Task: estimate the DFT-r2SCAN result for interstitial N in TiC [Fm-3m] (most stable site, N takes a site of C and pushes that atom out, N next to 6 Ti, host C displaced off the lattice sites).
Answer: shortest N-Ti distance 1.97 Å and distance of N from the nearest ideal C site (a vacated one) 0.10 Å

Q: What does DFT-HSE06 give for B on Si's site next to S on O's site in alpha-quartz SiO2 [P3221] (in its lowest form at each charge) (remark: not checked against measurements)?
A: The transition level above valence band (0/-1) is 3.56 eV, the pressure coefficient of the transition level's height above the valence band (0/-1) is -52 meV/GPa and the pressure coefficient of the transition level's depth below the conduction band (0/-1) is 157 meV/GPa.

Q: What does HISS give for a Si vacancy with added 3 H near the interface of HfO2/SiO2 on Si0.75Ge0.25(001) strained to Si (Si0.75Ge0.25 side, 3.1 Å from interface 1, i.e. the upper (001) face of Si0.75Ge0.25 meeting SiO2) (remark: one site in one model; a nearby site is lower; a lower state of another sort isn't counted; not checked against measurements)?
A: The passivation reaction energy (negative if exothermic) exchanging atoms with H2 molecules (Fermi level at mid-gap of Si0.75Ge0.25) is -3.02 eV.

Task: estimate the LAK on r2SCAN geometries result for a Ga atom (bonded to 4 O; 3.93 Å from the defect) at an O vacancy with one H 3.4 Å away (charge -1; as H on metal; the missing O was bonded to 3 In and 1 Ga; the metals nearest to the vacant site are In at 1.5 Å, In at 2.0 Å, Ga at 2.2 Å, In at 3.3 Å and Ga at 3.6 Å) in In-Ga-O in the amorphous phase (In:Ga at. ratio 1:1) (remark: such values missed their lab check; a learned potential made the glass; metals trap two of the electrons, and in HSE06 such forms are almost never as stable as charge +1).
Answer: quadrupole coupling C_Q of ⁷¹Ga -11.0 MHz

Task: estimate the ωB97M-V//ωB97X-D3(BJ) result for the gas-phase insertion Ta(CH3)3Cl2 + GeH2 → Ta(GeH2CH3)(CH3)2Cl2 (remark: this method missed its lab check on activation energies; part of the path wasn't followed, so the barrier may be higher).
Answer: transition-state enthalpy at 298 K (relative to the separated reactants, singlet path) -14.2 kJ/mol

Task: estimate the r2SCAN molecular dynamics result for the recoil ejection of RuCl from the surface of initially bare Ru(0001), then modified (added Cl: 7.9 per nm²) (kick along the outward normal to the group fragment of 1 Ru and 1 Cl as a whole with ligands that it shared with its neighbours, which has 9 Ru-Ru, 2 Ru-Cl and 2 Cl-Ru bonds to the surface and whose Ru lies 2.09 Å below the highest atom, 0.76 nm² cell at 0 K, one trajectory after a recoil of 10.08 eV).
Answer: force pulling the fragment of 1 Ru and 1 Cl back (at 14.89 fs) 2.42 eV/Å, force pulling the fragment of 1 Ru and 1 Cl back (at 29.95 fs) 3.66 eV/Å, force pulling the fragment of 1 Ru and 1 Cl back (at 46.34 fs) 2.61 eV/Å, force pulling the fragment of 1 Ru and 1 Cl back (at 64.26 fs) 1.47 eV/Å, force pulling the fragment of 1 Ru and 1 Cl back (at 82.29 fs) 1.38 eV/Å and force pulling the fragment of 1 Ru and 1 Cl back (at 105.19 fs) 1.34 eV/Å

Task: estimate the r2SCAN+rVV10//rev-vdW-DF2 result for the reaction dmap* → CH3N(CH3)CH2C(CH3)O* + H* on Al-terminated Ni2Al3(10-11) (dmap: 1-dimethylamino-2-propoxide) (remark: the same calculation in rev-vdW-DF2 missed its lab check; the barrier may be too low, as DFT didn't follow the whole path).
Answer: activation barrier from the adsorbed reactant 1.66 eV

Q: What does r2SCAN-D4/SMD//B3LYP-D4 with 12 explicit outer waters give for the aqueous equilibrium [Pt(OH)4(H2O)2] + NO3⁻ + H⁺ ⇌ [Pt(NO3)(OH)3(H2O)2] + H2O (ligand, in any protonation state: nitrate) (remark: not checked against measurements, and ωB97M-V/SMD's mean absolute error on binding constants is 2.5 log units)?
A: The log10 of the equilibrium constant at 25 °C is 2.6.

Q: What does HISS give for Cl occupying the oxygen site in a-In2O3 (O site, first-shell In at 2.12, 2.15, 2.17 and 2.47 Å in the undefected cell) (remark: a learned potential made the glass; not checked against measurements; one site in one model)?
A: The Fermi level, counted upwards from the conduction band minimum, at which the ion takes two electrons and parts into a neutral O vacancy and a distant ion (charge +1) is 0.25 eV.

Task: estimate the DFT-PBEsol result for a lone F ad-atom on Mg(0001) (remark: not checked against measurements).
Answer: adsorption energy from the free atom (negative if bound) -6.137 eV

Task: estimate the r2SCAN+rVV10 result for a freestanding Hf0.5Zr0.5O2 membrane with (101) faces and 8 cation layers, derived from the polar oIII polymorph (Pca2_1) (P along c, Hf and Zr ordered on alternate planes, Cl substituted for 1 O per 37 Å² on each face, 2 Cl per O removed) (remark: the same calculation in HSE06 missed its lab check; it may have no barrier to the lower form; only metastable; the k-mesh can miss a band edge).
Answer: ionisation energy (from the bulk band edge, polarization's positive face) 7.73 eV and ionisation energy (from the bulk band edge, polarization's negative face) 9.53 eV

Task: estimate the RPBE at r2SCAN's lattice result for a defect pair of substitutional F on the O site and substitutional Si on the La site in A-type lanthanum(III) oxide (charge +2, at a 6-fold site of O, Cs symmetry, local vibrational mode: the highest of 4) (remark: its lab check passed, but had no case like this).
Answer: harmonic wavenumber (70-site cell, one k-point) 834 cm-1

Q: What does rev-vdW-DF2 give for Al(N(CH3)2)2(EtCp) adsorbed on Al-terminated NiAl(100) (remark: an adsorbate's ring lies on the surface, and has nearly left its metal; some starts fell apart, so it may be short-lived)?
A: The shortest bond from adsorbate Al to surface Al is 2.74 Å, the shortest bond from adsorbate Al to surface Ni is 2.74 Å, the shortest bond from adsorbate C to surface Al is 2.03 Å, the shortest bond from adsorbate N to surface Al is 2.02 Å, the longest C-C bond length within the adsorbate is 1.56 Å and the Al-C bond length within the adsorbate is 1.98 Å.

Q: What does r2SCAN on HSE06 geometries give for a defect pair of substitutional Si on the Ga site and a vacant Ga site in zincblende gallium(III) arsenide [F-43m, cubic] (charge 0, spin 1, about C1 symmetry, nucleus: As with 3 Ga at 2.43 to 2.46 Å, 3.66 Å from the atom with the most spin) (remark: the ground state is unsure; rough, as it's sensitive to the k-mesh)?
A: The quadrupole coupling eQVzz/h of ⁷⁵As is -37.9 MHz.

Q: What does DFT-r2SCAN give for a-In-Sn-O (In:Sn = 5:1) containing an H_i defect (model 1 (155 atoms/cell), Fermi level at E_C, reservoir ½H2) (remark: a learned potential made the glass; not checked against measurements; the trap may ionise in a larger cell; includes a lasting rearrangement of the glass)?
A: The formation energy at the most stable site (charge -1, as a hydroxyl beside two trapped electrons) is 0.89 eV.

Task: estimate the optB88-vdW//rev-vdW-DF2 result for HCOOH* dissociation into COOH* + H* on the Rh(211) surface at an acac coverage of 1.7 nm⁻² (1.78 nm² cell, acac: acetylacetonate) (remark: the same calculation in rev-vdW-DF2 missed its lab check on clean surfaces' barriers; no saddle, as the path falls straight to the products).
Answer: energy of the proposed path's top above the adsorbed reactant 0.30 eV and energy of the proposed path's top above the separately adsorbed products 1.16 eV